Crystal & Functional & Remark & Dens. [g/cm^3] & Young's modulus [GPa] & Average cation CN & Average bond distance [Å] & Formation energy per atom [eV/atom] \\
\hline
amorphous Hf77Ti12Si11 oxide & r2SCAN+rVV10 & a learned potential made the glass & 8.017 & 136.799 & 6.045 & 2.053 & -3.584 \\